DFT results

Q: What does DFT-r2SCAN give for a (111) slab of cubic Rb2TiF6 (Rb termination above 3 F)?
A: The isotropic surface stress f (tensile positive) is 0.2 N/m.

Q: What does DFT-r2SCAN give for a (11-20) slab of CsBrF6 (R-3) (F termination above F and F)?
A: The isotropic surface stress f (tensile positive) is 0.1 N/m.

Q: What does DFT-r2SCAN give for a (10-11) slab of CaCu5-type SrCu5 (a half layer of Cu termination above Cu and SrCu2)?
A: The isotropic surface stress f (tensile positive) is 1.1 N/m.

Task: estimate the DFT-r2SCAN result for the (110) surface of ThReB4 (Cmmm) (ending in 2 B over Th).
Answer: isotropic surface stress f (tensile positive) 4.1 N/m

Task: estimate the DFT-r2SCAN result for a (001) slab of Sr2La2MgRuO8 (P-1) (a half layer of O termination above 2 Sr).
Answer: isotropic surface stress f (tensile positive) 0.3 N/m

Task: estimate the r2SCAN+U result for a (130) slab of CaFe3O5 (Cmcm) (CaO termination above 2 O).
Answer: isotropic surface stress f (tensile positive) 2.5 N/m

Task: estimate the DFT-r2SCAN result for a (01-12) slab of Li3Ga2 (R-3m) (a half layer of Li termination above Li and Ga).
Answer: isotropic surface stress f (tensile positive) 0.5 N/m

Task: estimate the DFT-r2SCAN result for a (101) slab of RbHg2 (Imma) (2 Hg termination above Rb).
Answer: isotropic surface stress f (tensile positive) -0.1 N/m

Task: estimate the DFT-r2SCAN result for a (010) slab of IrIn3 (Pnma) (In termination above IrIn).
Answer: isotropic surface stress f (tensile positive) 1.5 N/m

Task: estimate the DFT-r2SCAN result for a (011) slab of Y3Ga9Al2 (Immm) (a half layer of Ga termination above Ga and Y).
Answer: isotropic surface stress f (tensile positive) 1.6 N/m

Q: What does DFT-r2SCAN give for a (110) slab of La3Sn (Pm-3m) (a half layer of La termination above LaSn)?
A: The isotropic surface stress f (tensile positive) is 0.5 N/m.

Task: estimate the DFT-r2SCAN result for a (001) slab of PuOF (P4/nmm) (F termination above Pu).
Answer: isotropic surface stress f (tensile positive) 1.4 N/m

Task: estimate the DFT-r2SCAN result for a (101) slab of BaIrZnGa2 (P4/mmm) (a half layer of ZnGa termination above BaIrGa).
Answer: isotropic surface stress f (tensile positive) 0.6 N/m

Task: estimate the DFT-r2SCAN result for a (100) slab of Ag2SiS3 (P21/c) (Ag termination above S).
Answer: isotropic surface stress f (tensile positive) -0.3 N/m

Q: What does r2SCAN+rVV10 give for a (010) slab of Ba2ZnBi2 (Ibam) (Ba termination above Bi)?
A: The isotropic surface stress f (tensile positive) is 0.4 N/m.

Q: What does DFT-r2SCAN give for the (100) surface of AgPdAuF6 (P42nm) (ending in F over 2 F)?
A: The isotropic surface stress f (tensile positive) is 0.9 N/m.

Task: estimate the r2SCAN+U result for the (01-12) surface of NiMnF6 (R-3) (ending in F over 2 F).
Answer: isotropic surface stress f (tensile positive) 0.4 N/m

Q: What does r2SCAN+rVV10 give for the (111) surface of rock-salt SnSe (Fm-3m) (ending in half a plane of Sn over Se)?
A: The isotropic surface stress f (tensile positive) is 0.3 N/m.

Task: estimate the DFT-r2SCAN result for the (01-12) surface of Ca9Sn3O2 (P-3m1) (ending in half a plane of Ca over Ca3Sn3O2).
Answer: isotropic surface stress f (tensile positive) 0.5 N/m

Task: estimate the DFT-r2SCAN result for a (0001) slab of CaCd2P2 (P-3m1) (Cd termination above P).
Answer: isotropic surface stress f (tensile positive) 0.5 N/m

Q: What does r2SCAN+rVV10 give for a (101) slab of alpha-SnS (Sn termination above Sn and S)?
A: The isotropic surface stress f (tensile positive) is 0.8 N/m.

Q: What does r2SCAN+rVV10 give for the (11-1) surface of V5Te8 (C2/m) (ending in 2 Te over V2Te2)?
A: The isotropic surface stress f (tensile positive) is 0.6 N/m.

Q: What does DFT-r2SCAN give for a (001) slab of PrZnSbO (P4/nmm) (a half layer of Zn termination above Sb) (remark: 4f levels left out)?
A: The isotropic surface stress f (tensile positive) is -0.3 N/m.

Task: estimate the DFT-r2SCAN result for a (001) slab of CsCu5Se3 (Pmma) (Cs termination above 2 Se) (remark: The ionisation energy lies outside the usual range, so it may be wrong).
Answer: isotropic surface stress f (tensile positive) -0.2 N/m